Simulation summary

[transition-state theory on r2SCAN+rVV10] single ruthenium adatom on copper (110) subjected to 1.5% in-plane biaxial compression (remark: not checked against measurements; the prefactor is assumed, and may be tenfold off): k_hop per path along the easiest direction (T = 25 °C) = 8.5e+06 s⁻¹, k_hop per path along the easiest direction (T = 100 °C) = 1.2e+08 s⁻¹, k_hop per path along the easiest direction (T = 250 °C) = 2.6e+09 s⁻¹, k_hop per path along the easiest direction (T = 400 °C) = 1.4e+10 s⁻¹
[transition-state theory on RPBE with r2SCAN+rVV10's prefactor] single Mo atom adsorbed on W(100) (remark: the same calculation in r2SCAN+rVV10 missed its lab check on barriers): k_hop per path along the easiest direction (T = 25 °C) = 4.2e-19 s⁻¹, k_hop per path along the easiest direction (T = 100 °C) = 7.2e-13 s⁻¹, k_hop per path along the easiest direction (T = 250 °C) = 9.4e-06 s⁻¹, k_hop per path along the easiest direction (T = 400 °C) = 0.083 s⁻¹
[transition-state theory on rev-vdW-DF2 with r2SCAN+rVV10's prefactor] a single Co adatom on Ru(0001), with a full layer of H in fcc hollows (remark: the same calculation in r2SCAN+rVV10 missed its lab check on barriers): k_hop per path along the easiest direction (T = 25 °C) = 1.4e+06 s⁻¹, k_hop per path along the easiest direction (T = 100 °C) = 2.7e+07 s⁻¹, k_hop per path along the easiest direction (T = 250 °C) = 8.1e+08 s⁻¹, k_hop per path along the easiest direction (T = 400 °C) = 5.4e+09 s⁻¹
[transition-state theory on r2SCAN+rVV10 with RPBE's prefactor] single Ti atom adsorbed on Ni(111) (remark: this method missed its lab check on barriers; only a scale, as the barrier is under 3 kT): k_hop per path along the easiest direction (T = 250 °C) = 2.1e+11 s⁻¹, k_hop per path along the easiest direction (T = 400 °C) = 3.8e+11 s⁻¹
[transition-state theory on PBEsol with r2SCAN+rVV10's prefactor] a single Cu adatom on Ta(110) with Al in a quarter of its top layer (remark: not checked against measurements; the added element's arrangement is assumed): k_hop per path along the easiest direction (T = 25 °C) = 4500 s⁻¹, k_hop per path along the easiest direction (T = 100 °C) = 240000 s⁻¹, k_hop per path along the easiest direction (T = 250 °C) = 2.2e+07 s⁻¹, k_hop per path along the easiest direction (T = 400 °C) = 2.7e+08 s⁻¹
[transition-state theory on RPBE] a single Cu adatom on Co(0001) with Sb in a quarter of its top layer (remark: not checked against measurements; the added element's arrangement is assumed): k_hop per path along the easiest direction (T = 25 °C) = 1.4e+07 s⁻¹, k_hop per path along the easiest direction (T = 100 °C) = 1.5e+08 s⁻¹, k_hop per path along the easiest direction (T = 250 °C) = 2.2e+09 s⁻¹, k_hop per path along the easiest direction (T = 400 °C) = 9.7e+09 s⁻¹
[transition-state theory on PBEsol with r2SCAN+rVV10's prefactor] single copper adatom on iridium (111) subjected to 3% in-plane biaxial compression (remark: not checked against measurements; only a scale, as the barrier is under 3 kT): k_hop per path along the easiest direction (T = 400 °C) = 1.7e+11 s⁻¹
[transition-state theory on RPBE with r2SCAN+rVV10's prefactor] single Co adatom on clean TiN(100) (remark: the same calculation in r2SCAN+rVV10 missed its lab check on barriers; the program warned about an electronic state; functionals disagree on its spin): k_hop per path along the easiest direction (T = 25 °C) = 1.7e+08 s⁻¹, k_hop per path along the easiest direction (T = 100 °C) = 1.1e+09 s⁻¹, k_hop per path along the easiest direction (T = 250 °C) = 9e+09 s⁻¹, k_hop per path along the easiest direction (T = 400 °C) = 2.9e+10 s⁻¹
[transition-state theory on RPBE with PBEsol's prefactor] a single Rh adatom on Rh(111) with Mn in a quarter of its top layer (remark: not checked against measurements; the added element's arrangement is assumed; only a scale, as the barrier is under 3 kT): k_hop per path along the easiest direction (T = 25 °C) = 1e+11 s⁻¹, k_hop per path along the easiest direction (T = 100 °C) = 1.8e+11 s⁻¹, k_hop per path along the easiest direction (T = 250 °C) = 3.4e+11 s⁻¹, k_hop per path along the easiest direction (T = 400 °C) = 5e+11 s⁻¹
[transition-state theory on r2SCAN+rVV10] single Cl atom adsorbed on Mo(110) (remark: this method missed its lab check on barriers): k_hop per path along the easiest direction (T = 25 °C) = 6.9e+08 s⁻¹, k_hop per path along the easiest direction (T = 100 °C) = 3.9e+09 s⁻¹, k_hop per path along the easiest direction (T = 250 °C) = 2.8e+10 s⁻¹, k_hop per path along the easiest direction (T = 400 °C) = 8.4e+10 s⁻¹
[transition-state theory on r2SCAN+rVV10] a single S adatom on Pt(111) (remark: this method missed its lab check on barriers; the program warned about an electronic state): k_hop per path along the easiest direction (T = 25 °C) = 0.95 s⁻¹, k_hop per path along the easiest direction (T = 100 °C) = 370 s⁻¹, k_hop per path along the easiest direction (T = 250 °C) = 330000 s⁻¹, k_hop per path along the easiest direction (T = 400 °C) = 1.4e+07 s⁻¹